A substrate-free layer, 0.71 nm thick, parallel to the (0001) plane of tungsten carbide (WC) (space group P-6m2, #187) (5 atomic layers, both faces W-terminated, with 6.8 O atoms/nm² adsorbed in an ordered layer on the top face, 300 K, current along [11-20]) was studied in DFT (r2SCAN) (remark: not checked against measurements), where its G_ball/W (ΔEF = -0.2 eV) equals 5.13 G₀/nm, its G_ball/W (ΔEF = -0.1 eV) equals 4.54 G₀/nm, its G_ball/W (ΔEF = +0.1 eV) equals 3.81 G₀/nm and its G_ball/W (ΔEF = +0.2 eV) equals 3.66 G₀/nm.
Within PBEsol on rescaled r2SCAN geometries, a free-standing 0.7 nm thick (001) film of Pt2Si (space group I4/mmm) (5 atomic layers, both faces Si-terminated, 300 K, current along [110]) (remark: not checked against measurements) is found to have a Sharvin conductance per unit width of 6.14 G₀/nm, a Sharvin conductance per unit area of 0.686 ×10¹⁵ S/m², a per-area ballistic conductance ratio (G/A)/(G/A)_bulk of 1.27 and a fraction of bulk conductivity at the same constant scattering time of 0.768.
Within RPBE on rescaled r2SCAN geometries, a substrate-free layer, 1.19 nm thick, parallel to the (111) plane of silver (Ag) (space group Fm-3m, #225) (5 atomic layers, with 6.9 F atoms/nm² adsorbed in an ordered layer on the top face, 300 K, current along [1-21]) (remark: not checked against measurements) is found to have a Sharvin conductance per unit width of 10.9 G₀/nm, a Sharvin conductance per unit area of 0.693 ×10¹⁵ S/m², a per-area ballistic conductance ratio (G/A)/(G/A)_bulk of 0.836, a fraction of bulk conductivity at the same constant scattering time of 0.702 and a ballistic conductance normalized to the clean-film value in the same crystallographic direction of 0.820.
Within PBEsol on rescaled r2SCAN geometries, a substrate-free layer, 0.71 nm thick, parallel to the (001) plane of Ru2Al3 (space group I4/mmm, #139) (5 atomic layers, both faces Al-terminated and cut 1.26 Å above the next Ru layer, 300 K, current along [110]) (remark: not checked against measurements) is found to have a Sharvin conductance per unit width of 4.24 G₀/nm, a Sharvin conductance per unit area of 0.460 ×10¹⁵ S/m², a per-area ballistic conductance ratio (G/A)/(G/A)_bulk of 0.889 and a fraction of bulk conductivity at the same constant scattering time of 1.18.
A substrate-free layer, 0.78 nm thick, parallel to the (101) plane of ditantalum silicide (Ta2Si) (space group I4/mcm, #140) (12 atomic layers, both faces Ta-terminated and cut 0.34 Å above the next Si layer, 300 K, current along [010]) was studied in RPBE on rescaled r2SCAN geometries (remark: not checked against measurements), where its Sharvin conductance per unit width equals 3.86 G₀/nm, its Sharvin conductance per unit area equals 0.379 ×10¹⁵ S/m², its per-area ballistic conductance ratio (G/A)/(G/A)_bulk equals 0.944 and its fraction of bulk conductivity at the same constant scattering time equals 0.556.
Within DFT (r2SCAN), a substrate-free layer, 0.43 nm thick, parallel to the (111) plane of rhodium aluminide (RhAl) (space group Pm-3m, #221) (5 atomic layers, both faces Al-terminated, 300 K, current along [1-21]) (remark: not checked against measurements) is found to have a Sharvin conductance per unit width of 3.23 G₀/nm, a Sharvin conductance per unit area of 0.583 ×10¹⁵ S/m², a per-area ballistic conductance ratio (G/A)/(G/A)_bulk of 1.37 and a fraction of bulk conductivity at the same constant scattering time of 0.850.
A substrate-free layer, 1.06 nm thick, parallel to the (100) plane of titanium nitride (TiN) (space group Fm-3m, #225) (5 atomic layers, with 5.6 H atoms/nm² adsorbed in an ordered layer on the top face, 300 K, current along [001]) was studied in DFT (r2SCAN) (remark: not checked against measurements; the adsorbed layer is unstable against desorbing as molecules), where its G_ball/W (ΔEF = -0.2 eV) equals 12.4 G₀/nm, its G_ball/W (ΔEF = -0.1 eV) equals 13.1 G₀/nm, its G_ball/W (ΔEF = +0.1 eV) equals 14.6 G₀/nm and its G_ball/W (ΔEF = +0.2 eV) equals 15.4 G₀/nm.
A substrate-free layer, 1.04 nm thick, parallel to the (0001) plane of Pt2Al3 (space group P-3m1, #164) (10 atomic layers, both faces Al-terminated and cut 0.97 Å above the next Pt layer, 300 K, current along [1-100]) was studied in PBEsol + non-self-consistent spin-orbit coupling on rescaled r2SCAN geometries (remark: not checked against measurements), where its G_ball/W (ΔEF = -0.2 eV) equals 6.97 G₀/nm, its G_ball/W (ΔEF = -0.1 eV) equals 6.46 G₀/nm, its G_ball/W (ΔEF = +0.1 eV) equals 5.39 G₀/nm and its G_ball/W (ΔEF = +0.2 eV) equals 5.15 G₀/nm.
Within RPBE on rescaled r2SCAN geometries, a substrate-free layer, 0.23 nm thick, parallel to the (0001) plane of titanium (Ti) (space group P6_3/mmc, #194) (1 atomic layer, 300 K, current along [11-20]) (remark: not checked against measurements) is found to have a Sharvin conductance per unit width of 5.21 G₀/nm, a Sharvin conductance per unit area of 1.72 ×10¹⁵ S/m², a per-area ballistic conductance ratio (G/A)/(G/A)_bulk of 2.78, a fraction of bulk conductivity at the same constant scattering time of 4.07 and a ratio of majority-spin to total ballistic conductance of 77 %.
Within RPBE on rescaled r2SCAN geometries, a free-standing 1.22 nm thick (100) film of PtAl (space group P213) (10 atomic layers, both faces Al/Pt-terminated and cut 0.92 Å above the next Al/Pt layer, with 4.2 O atoms/nm² adsorbed in an ordered layer on the top face, 300 K, current along the more conductive in-plane <100> axis) (remark: not checked against measurements) is found to have a Sharvin conductance per unit width of 4.00 G₀/nm, a Sharvin conductance per unit area of 0.251 ×10¹⁵ S/m², a per-area ballistic conductance ratio (G/A)/(G/A)_bulk of 1.08, a fraction of bulk conductivity at the same constant scattering time of 0.778 and a ballistic conductance normalized to the clean-film value in the same crystallographic direction of 0.766.
Within RPBE on rescaled r2SCAN geometries, a substrate-free layer, 0.91 nm thick, parallel to the (112) plane of titanium trialuminide (Al3Ti) (space group I4/mmm, #139) (D022 structure, 4 atomic layers, 300 K, current along [11-1]) (remark: not checked against measurements; functionals differ widely on its moments) is found to have a G_ball/W (ΔEF = -0.2 eV) of 5.46 G₀/nm, a G_ball/W (ΔEF = -0.1 eV) of 5.90 G₀/nm, a G_ball/W (ΔEF = +0.1 eV) of 4.75 G₀/nm and a G_ball/W (ΔEF = +0.2 eV) of 4.25 G₀/nm.
A free-standing 1.69 nm thick (111) film of HfN (space group Fm-3m) (13 atomic layers, both faces Hf-terminated, 300 K, current along [10-1]) was studied in PBEsol + non-self-consistent spin-orbit coupling on rescaled r2SCAN geometries (remark: not checked against measurements; functionals differ widely on its moments), where its G_ball/W (ΔEF = -0.2 eV) equals 14.8 G₀/nm, its G_ball/W (ΔEF = -0.1 eV) equals 16.0 G₀/nm, its G_ball/W (ΔEF = +0.1 eV) equals 17.2 G₀/nm and its G_ball/W (ΔEF = +0.2 eV) equals 15.6 G₀/nm.